DFT-r2SCAN run on Hf₆BAs₂ [P-62m, hexagonal] finished: enthalpy of formation = -0.80 eV atom⁻¹
DFT-r2SCAN run on Cs₆PoO₆ [R-3, rhombohedral] finished: enthalpy of formation = -1.32 eV atom⁻¹
DFT-r2SCAN run on YBiSn₂O₇ [Imma, orthorhombic] finished: enthalpy of formation = -2.23 eV atom⁻¹
DFT-r2SCAN run on IrInGa [Pnma, orthorhombic] finished: enthalpy of formation = -0.40 eV atom⁻¹